First-principles data

reaction of adsorbed cyclo[C(CHCH₂)CHCHCHCH] with adsorbed O to adsorbed cyclo[C(CHCH)CHCHCHCH] and OH on Ir(111) | rev-vdW-DF2 | carbon-hydrogen distance in the activated complex (bond being broken): 1.45 Å | H-O bond length in the transition state (forming bond): 1.19 Å | transition-state imaginary-mode wavenumber with immobile slab atoms, sign dropped: 1449 cm⁻¹ | net atomic Bader charges summed over the adsorbate in the transition state: -0.84 e | zero-point energy correction to the forward activation energy: -0.18 eV
cyclo[CH(O)CHCHCHCH]* → cyclo[CCHCH(O)CHCH]* + H* on Ru(10-11) | rev-vdW-DF2 | carbon-hydrogen distance in the activated complex (bond being broken): 1.63 Å | transition-state imaginary-mode wavenumber with immobile slab atoms, sign dropped: 857 cm⁻¹ | net atomic Bader charges summed over the adsorbate in the transition state: -1.00 e | zero-point energy correction to the forward activation energy: -0.18 eV
loss of one H atom from adsorbed CH₃CH(CH₃)OH to the Mo(110) surface, leaving CH₃C(CH₃)OH* and H* | rev-vdW-DF2 | carbon-hydrogen distance in the activated complex (bond being broken): 1.51 Å | transition-state imaginary-mode wavenumber with immobile slab atoms, sign dropped: 1051 cm⁻¹ | net atomic Bader charges summed over the adsorbate in the transition state: -0.36 e | zero-point energy correction to the forward activation energy: -0.19 eV
loss of one H atom from adsorbed Rh(C₂H₅)(PF₃)₂ to the Rh(111) surface, leaving Rh(C₂H₄)(PF₃)₂* and H* | rev-vdW-DF2 | carbon-hydrogen distance in the activated complex (bond being broken): 1.53 Å | transition-state imaginary-mode wavenumber with immobile slab atoms, sign dropped: 922 cm⁻¹ | net atomic Bader charges summed over the adsorbate in the transition state: 0.01 e | zero-point energy correction to the forward activation energy: -0.15 eV